the reaction CH3CH2OH* → CH2CH2OH* + H* on Rh(111) precovered with 1.9 (MeCp) per nm², 1.57 nm² cell by rev-vdW-DF2 (remark: this method missed its lab check on clean surfaces' barriers; it binds differently on the clean surface; the clean surface's cell may differ in width) -> coverage-induced shift of the transition-state energy from its clean-surface value, both relative to the gas phase 0.22 eV
ZnO(0001) (wurtzite, hydroxylated, 5.6 bridging OH/nm²), Cl atom (bonded to 2 F, and to O of the surface) of intact adsorbed ClF3, adsorbed at an areal density of 0.92/nm² by HSE06 ΔSCF on r²SCAN+rVV10 geometries (remark: its lab check passed, but had no case like this; the slab has an unscreened polarization field; partly dissociated, with a bond stretched by over 18%; the slab's own field lowers the top's lines by roughly 0.2 eV against the substrate's; at best metastable, as a reacted form is lower; a bond of the surface opens; less sure, as electrons probably drifted into a level that the hole pulls down) -> Cl 2p3/2 binding energy (referenced to the vacuum level of the adsorbate-free surface, calibrated to one measured line) 207.24 eV
hydrogen interstitial (H_i) in amorphous In-Mg oxide with In:Mg = 5:1, simulation cell of 145 atoms, sample ID 4 by r²SCAN + transition-state theory (remark: a learned potential made the glass; the activation energy is too high, to judge by measurements on In-Ga-Zn oxides) -> activation energy of the defect diffusion coefficient, charge +1, 100–400 °C 0.85 eV, log10 of the diffusion pre-exponential factor D_0 in cm²/s, charge state +1, 100 to 400 °C -2.0
aluminum nitride, Tc_Al defect, charge -1, spin 5/2, about C3v symmetry, nucleus: Al with 4 N at 1.84 to 1.90 Å, 3.15 Å from the atom with the most spin, mean of 3 alike by PBEsol on HSE06 geometries -> ²⁷Al quadrupolar coupling constant -2.51 MHz, spin-up minus spin-down electron count in the atom's Voronoi cell 0.019 electrons
V_In near the In₀.₅Ga₀.₅As/InP(001) interface, with the In₀.₅Ga₀.₅As pseudomorphic, 8.1 Å inside the In₀.₅Ga₀.₅As layer from interface no. 1, 4-fold As coordination by HSE (remark: one site in one model; one charge is only metastable; the defect moves or rebonds away from this site; not converged with the cell's size; this method missed its lab check; includes rebonding) -> vertical charge transition level above the In₀.₅Ga₀.₅As VBM (charge +2 → +1) 0.43 eV, lattice relaxation energy following the vertical +2 → +1 transition 0.63 eV, ΔQ between the relaxed geometries of charge states +2 and +1 11.7 amu^½ Å
bare zinc-blende ZnS(110), N atom (bonded to 2 C, and to Zn of the surface) of intact adsorbed pyridine, adsorbed at an areal density of 0.82/nm² by r²SCAN ΔSCF on r²SCAN+rVV10 geometries (remark: not checked against measurements; less sure, as electrons probably drifted into a level that the hole pulls down) -> N 1s binding energy shift referenced to N bonded to 2 C in gaseous C5H5N 0.64 eV, final-state (screening) part of the N 1s shift (relative to N bonded to 2 C in gaseous pyridine) -1.75 eV
amorphous SiO₂ with a free OH density of 1.4 nm⁻², etch step (*O)3Si(OH) + HF(g) + NH3(g) → (*O)2SiF(OH) + *OH + NH3(g) (HF breaking the Si-O back bond, with NH3 as the proton's relay), Si site, reactant r(Si-O) = 1.62, 1.63, 1.65, 1.66 Å, rupture of the 1.66 Å bond, A_cell = 1.45 nm² by HSE06-D3(BJ)//r²SCAN+rVV10 with a ωB97M-V cluster correction (remark: r2SCAN+rVV10 missed its lab check on barriers; a higher saddle may lie on the way; one patch of a glass that a learned potential made; one site of one small amorphous model; the saddle covers only a later part of the step; the saddle may be that of another motion; the surface is metastable, as it has a lower form) -> activation energy barrier with the start of the path taken as zero 0.25 eV, E(TS) − E(separated reactants) -1.43 eV
m-Hf₀.₅Zr₀.₅O₂ (-111) slab in vacuum (P21/c, 6 cation layers), alternating Hf and Zr planes, bare slab, 1 Ba replacing Hf plus 1 O vacancy per 44 Å² in-plane cell, dopants one cation layer below the surface by r²SCAN on r²SCAN+rVV10 geometries (remark: the same calculation in r2SCAN+rVV10 missed its lab check) -> ΔE_seg(Ba) relative to the central layer, negative favors segregation -0.258 eV per Ba
amorphous Ga-Zn oxide (Ga:Zn = 5:1), H atom (neighbours Ga at 1.62 Å (which has 3 O), Ga at 1.69 Å (4 O); nearest O at 2.39 and 2.54 Å) at an O vacancy holding one H (charge +1; as H on metal; the missing O was bonded to 3 Ga; nearest metals Ga at 1.6 Å, Ga at 1.9 Å, Ga at 2.3 Å, Ga at 3.2 Å and Ga at 3.6 Å) by HSE06 on r²SCAN geometries (remark: such values missed their lab check, which had only other elements; a learned potential made the glass; includes a lasting rearrangement of the glass) -> ²H quadrupole coupling constant C_Q 0.087 MHz, EFG asymmetry parameter η 0.47
amorphous In-Zn oxide (In:Zn = 1:1), O atom (bonded to 3 In and 1 Zn; 2.37 Å from the defect) at an O vacancy with one H 4.6 Å away (charge -1; as H on metal; the missing O was bonded to 3 In and 1 Zn; the metals nearest to the vacant site are In at 1.7 Å, In at 2.3 Å, In at 2.5 Å, In at 2.5 Å and Zn at 3.5 Å) by LAK on r²SCAN geometries (remark: such values missed their lab check; a learned potential made the glass; it may ionize in a larger cell; metals trap two of the electrons, and in HSE06 such forms are almost never as stable as charge +1) -> NQCC C_Q for ¹⁷O -2.49 MHz
gallium nitride, (B_Ga–Be_Ga) defect complex, charge 0, Cs symmetry, local vibrational mode: the 9th highest of 11, in a phonon gap by r²SCAN (remark: its lab check passed, but had no case like this) -> harmonic vibrational frequency 441 cm-1, harmonic local-mode frequency with boron-10 substituted for the defect's boron-11 atom 444 cm-1
N dangling bond (backed by two Si) near the interface of Si3N4 on GaN(1-100), depth in a-Si₃N₄ = 1.5 Å, relative to interface 1 by HSE (remark: one site in one model; this method missed its lab check) -> isotropic HFCC (14N) of the atom with the largest spin population, charge state 0 23.2 MHz
the reaction O2* → 2 O* on Ru(0001) precovered with 1.3 hfac per nm², 1.59 nm² cell, hfac: hexafluoroacetylacetonate by harmonic transition-state theory on rev-vdW-DF2 (remark: this method missed its lab check on clean surfaces' barriers; no saddle was found on the path) -> log10 of the site-normalized backward rate constant in s⁻¹ at unit coverages, 300 °C -21.5
the product complex of the gas-phase ligand exchange WH2Br3 + AlH3 → WH3Br2 + AlH2Br, doublet by r²SCAN-D4//ωB97X-D3(BJ) (remark: not checked against measurements; strong spin-orbit coupling is left out) -> H − H(separated reactants) at 298 K -180.0 kJ mol⁻¹
Fe4 cluster adsorbed on clean RuO₂(110), minimum-energy configuration found, non-reacted with the surface by RPBE (remark: the same calculation in r2SCAN+rVV10 missed its lab check; the slab's magnetism may be an artefact) -> binding energy per atom relative to isolated adatoms (positive = bound) 0.17 eV, formation energy per atom with respect to bulk metal 0.76 eV, average binding energy per atom of the supported cluster, free-atom reference (positive = bound) 3.51 eV, fragmentation energy into adsorbed clusters of 2 and 2 atoms 0.87 eV
PtAl (P2₁3, cubic), freestanding 1.22-nm-thick (100)-oriented thin film, 10 atomic planes, top and bottom both Al/Pt-terminated, each 0.92 Å from the next Al/Pt layer inward as cut, ordered overlayer of 4.2 Cl adatoms per nm² on the upper surface by r²SCAN (remark: this method missed its lab check on elements' work functions) -> average work function of the top and bottom surfaces 5.17 eV
B₂H₆ on non-crystalline HfO₂ with 6.7 F per nm², adsorbed without dissociation, 0.84/nm² by HSE06-D3//r²SCAN+rVV10 (remark: not checked against measurements; one small patch, and a learned potential made the glass; the surface is metastable, as it has a lower form) -> binding energy to the surface (negative if bound) -0.60 eV
AlSb (F-43m) with O on 6.25% of the Sb sites (1.1×10²¹ cm⁻³), periodic array of neutral dopants, at the undoped r2SCAN+rVV10 lattice, site symmetry 3m, no spin-orbit coupling by TASK on r²SCAN geometries (remark: not checked against measurements) -> energy of the lowest majority-spin VBM-derived level relative to the undoped VBM -0.209 eV, spectral weight, lowest split VBM level (majority spin) 13 %, ΔE on doping, 2nd-lowest split VBM level (majority spin) -0.076 eV, majority-spin spectral weight of the second-lowest level of the split valence band edge 51 %, shift on doping of the third level from the bottom of the split valence band edge, spin majority 0.208 eV, share of spectral weight in the third-lowest sublevel of the split VBM, majority spin 15 %
amorphous InGaZn₄O₇ capped with amorphous Al₂O₃, O atom (bonded to 2 Al at 1.79 to 1.81 Å and 1 Zn at 1.92 Å; bonded to the added Zn; 5.2 Å into the amorphous Al2O3 from the interface) at Zn on Al's site (charge -1; 5.2 Å into the amorphous Al2O3 from the interface) in a stack by HSE06 ΔSCF (remark: atoms' shifts narrowly missed their lab check; one small model of the interface) -> O 1s core-level shift relative to the same atom in the defect-free structure -1.15 eV
a 2-atom Mn cluster on monolayer 1T-SnS2, lowest form found, including any reaction with the surface by HSE06+D3(BJ)//r²SCAN+rVV10 (remark: the same calculation in r2SCAN+rVV10 missed its lab check; an atom lies within the surface; it reacts with the surface, and a lower structure may well be missing) -> binding energy per atom relative to isolated adatoms (positive = bound) -0.30 eV, average binding energy per atom of the supported cluster, free-atom reference (positive = bound) 2.73 eV
atomic O overlayer on TiSi(210) with mixed Si/Ti termination, axes b < c < a, 5.1 O atoms/nm² by rev-vdW-DF2 (remark: this method missed its lab check on pure metals) -> E_ads per O atom vs. gas-phase H₂O − H₂, negative when exothermic -1.56 eV
a-In–Ga–Zn–O with cation ratio In:Ga:Zn = 2:1:3, In atom (bonded to 5 O; to 6 O without the defect; 2.41 Å from the defect) at an O vacancy (charge +2; the missing O was bonded to 3 In and 1 Zn; nearest metals In at 2.2 Å, Zn at 2.4 Å, In at 2.4 Å, In at 2.5 Å and Zn at 2.8 Å) by r²SCAN (remark: not checked against measurements; a learned potential made the glass; without the cell's charged background, about 0.2 eV higher per unit of positive charge; with the core hole its sign may differ) -> In 1s XPS binding energy shift (initial-state approximation) referenced to the mean of all In sites in the defect-free film 0.63 eV, In 1s binding energy shift in the initial-state approximation, relative to the same atom without the defect 0.35 eV
4H-silicon carbide, (Cl_C–Oᵢ) defect complex, 4H polytype, charge 0, Cs symmetry, local vibrational mode: the only one found about its light atoms by PBEsol at r²SCAN's lattice -> harmonic vibrational frequency 1017 cm-1
MoO₂(NH₂)Cl + NH₃ → MoO₂(NH₂)₂ + HCl protolysis transition state in the gas phase, reaction path with spin multiplicity 1 by ωB97X-D3(BJ) -> magnitude of the imaginary wavenumber 614 cm-1, sum of Hirshfeld charges on the atoms of the first reactant -0.10 e
IGZO (P2/m, monoclinic), (Al_Zn–V_Ga) defect complex, ordered-cation model, N↑ − N↓ equivalent to 1 μB at q = -1 and 0 μB at q = -2 by DD-r²SCAN (remark: one charge is never the lowest (negative U); the same atoms are lower as another defect; such values missed their lab check) -> E_em for electron capture at q = -1 (vertical, if radiative) 0.61 eV, vertical electron photoionization energy of the defect in charge state -2 3.16 eV, vertical transition energy for radiative hole capture, initial charge state -2 0.92 eV, vertical photoionisation energy for hole release from charge state -1 3.47 eV
parallel-plate capacitor of wurtzite-type Al₀.₆₇Sc₀.₃₃N(0001) with both W(110) plates grounded, bcc tungsten constrained to the film's in-plane cell, ordered alloy 10 cationic layers thick with minority cations along zigzag chains, one domain, sharp interfaces by RPBE on r²SCAN+rVV10 geometries (remark: not checked against measurements) -> internal electric field along the film normal (positive along the polarization) 2.2 MV/cm
gallium antimonide (F-43m, cubic), Ga knock-on, 11.9 eV PKA bonded to 4 Sb, 144-atom supercell, 0 K, recoil along [1 1 0.17], 28° from the direction to a bonded neighbor, impact parameter 0.5 Å relative to the Ga atom 4.3 Å ahead, single trajectory by RPBE on r²SCAN geometries (remark: not checked against measurements) -> excess potential energy ΔE_pot over the pristine lattice at the trajectory's highest-energy snapshot 8.57 eV
HfOF₂ in the amorphous phase, reaction Hf* + CO(g) → Hf(CO)* at a top Hf atom (originally bonded to 6 F), surface unit cell of 1.39 nm² by r²SCAN+rVV10 (remark: not checked against measurements; a state may be metastable; one site of one small amorphous model) -> reaction energy of the ligand's uptake -0.55 eV
hydrogen-terminated germanium (111) with one Ge-H bond per top-layer atom, etch step (*Ge)GeH2F + HCl(g) → *GeH + GeH2ClF(g) (HCl breaking the last Ge-Ge back bond), 1.25 nm² supercell by HSE06-D3(BJ)//r²SCAN+rVV10 with a ωB97M-V cluster correction (remark: r2SCAN+rVV10 missed its lab check on barriers) -> activation energy from the adsorbed state 1.68 eV, E(TS) − E(separated reactants) 1.37 eV, reverse activation energy relative to the adsorbed products 1.71 eV
diamond(100)-(2×1), with one H on each dimer atom, after replacing 7.9 H per nm² by F, reaction H(surface) + HF(g) → F(surface) + H2(g), surface unit cell of 1.01 nm² by HSE06//r²SCAN+rVV10 (remark: r2SCAN+rVV10 missed its lab check on metals) -> integral reaction energy at this coverage, averaged from zero coverage 0.92 eV, mean ΔE_rxn from 4.0 nm⁻² up to this coverage 0.99 eV
Cl transfer to the surface (TaCl₅* → TaCl₄* + Cl*) on the Si-terminated TaSi₂(10-12) slab with a preadsorbed H layer of 13.8 atoms nm⁻², 1.53 nm² surface supercell by harmonic transition-state theory on optB88-vdW//rev-vdW-DF2 (remark: the same calculation in rev-vdW-DF2 missed its lab check on clean surfaces' barriers; the surface itself rearranges; may be too fast, as any rise to the separated fragments isn't counted) -> log10 k_f(200 °C) in s⁻¹ 1.9, log10 k_f(300 °C) in s⁻¹ 3.6, log10 k_f(400 °C) in s⁻¹ 4.9
H-terminated Si(100)-(2×1) (one H per dimer atom), etch step F2(g) → F (on a further Si and a further Si) + F (on the site's own Si), with the surface's Si-Si parted (the first reaction of F2 near the Si-Si dimer bond of (*Si)2(*SiH)SiH; biaxially strained by +2%), 1.23 nm² supercell by r²SCAN+rVV10 (remark: not checked against measurements) -> ΔE_rxn from isolated reactants to product -5.96 eV